amorphous In-Zn oxide (In:Zn = 2:1), O atom (bonded to 2 In and 2 Zn; 2.72 Å from the defect) at interstitial H (charge -1; as H on metal; nearest metals Zn at 1.7 Å, In at 1.9 Å, In at 2.7 Å, In at 3.1 Å and In at 3.2 Å) / LAK on r2SCAN geometries (remark: such values missed their lab check; a learned potential made the glass; usually not the lowest form at this charge) / quadrupole coupling C_Q of ¹⁷O -2.58 MHz
amorphous In-Ga-Zn oxide (In:Ga:Zn = 2:3:1), O atom (bonded to 1 In, 1 Ga and 1 Zn at 1.89 to 2.09 Å), defect-free, quenched sample 7 / LAK on r2SCAN geometries (remark: such values missed their lab check; a learned potential made the glass) / quadrupole coupling C_Q of ¹⁷O -3.66 MHz